Task: estimate the r2SCAN result for Hf3O in R-3c, #167.
Answer: theoretical density 13.36 g/cc, formation energy ΔEcp relative to the most competing phases 6 meV per atom, cohesive energy of the solid 6.94 eV atom⁻¹ and N(EF) 0.25 per eV per atom

Task: estimate the r2SCAN+U result for K2V(PO4)2 in C2/m, #12.
Answer: theoretical density 2.86 g/cc

Task: estimate the r2SCAN+rVV10 result for ordered In0.5Ga0.5Te in Pbca, #61.
Answer: theoretical density 5.55 g/cc, formation energy ΔEcp relative to the most competing phases 11 meV per atom and cohesive energy of the solid 3.09 eV atom⁻¹

Task: estimate the r2SCAN result for KLiTh2O5 in I4/mcm.
Answer: theoretical density 7.44 g/cc and cohesive energy of the solid 6.39 eV atom⁻¹

Task: estimate the r2SCAN result for CaBe2N2 in I4/mcm, #140.
Answer: theoretical density 2.73 g/cc, formation energy ΔEcp relative to the most competing phases -94 meV per atom and cohesive energy of the solid 5.12 eV atom⁻¹

Task: estimate the r2SCAN result for Al2HfO5 in Cmcm, #63.
Answer: theoretical density 5.87 g/cc, formation energy ΔEcp relative to the most competing phases 96 meV per atom and cohesive energy of the solid 6.87 eV atom⁻¹

Q: What does r2SCAN give for Sc2Ti2N3 in C2/m?
A: The theoretical density is 4.54 g/cc, the cohesive energy of the solid is 6.32 eV atom⁻¹ and the N(EF) is 0.424 per eV per atom.

Task: estimate the r2SCAN result for Ni4Cu7Zn in P6_3, #173.
Answer: theoretical density 9.23 g/cc, formation energy ΔEcp relative to the most competing phases 28 meV per atom, cohesive energy of the solid 3.96 eV atom⁻¹ and N(EF) 0.50 per eV per atom

Task: estimate the r2SCAN result for Ti2SiC in P63/mmc.
Answer: theoretical density 4.39 g/cc, formation energy ΔEcp relative to the most competing phases 34 meV per atom, cohesive energy of the solid 6.27 eV atom⁻¹ and N(EF) 0.36 per eV per atom

Task: estimate the r2SCAN+rVV10 result for Na2LiSi2B6 in P-3m1, #164.
Answer: theoretical density 2.03 g/cc, formation energy ΔEcp relative to the most competing phases 38 meV per atom and cohesive energy of the solid 4.79 eV atom⁻¹

Task: estimate the r2SCAN result for MoSb2O8 in P-1, #2.
Answer: theoretical density 5.98 g/cc, formation energy ΔEcp relative to the most competing phases 53 meV per atom and cohesive energy of the solid 4.64 eV atom⁻¹

Task: estimate the r2SCAN+rVV10 result for ZnAs2O4 in P4/mnc.
Answer: theoretical density 4.31 g/cc, formation energy ΔEcp relative to the most competing phases 104 meV per atom and cohesive energy of the solid 4.05 eV atom⁻¹
In experiments on ZnAs2O4 (leiteite, P21/c), the density is 4.62 g/cm³ (single crystal).